Computed values

Ni2SeS3, Te substituting for Se in a sheet, 1 in 6 by optB88-vdW -> calculated largest energy gap near the Fermi level 0.287 eV, calculated occupied-unoccupied gap 0.287 eV